[r2SCAN+SOC] ZrTaRu (I4mm), (110) surface, 11.3 Å film: work function = 4.06 eV
[HSE06] CoPt8 (#139), (100)-oriented surface, 16.5 Å thick (remark: doubtful): work function = 5.08 eV
[HSEsol] ordered Zr0.2Ti0.8 (#87), (100)-oriented surface, 13.1 Å thick: work function = 3.63 eV
[HSE06] Y2AuAg3 (#99), (110)-oriented surface, 7.8 Å thick: work function = 3.56 eV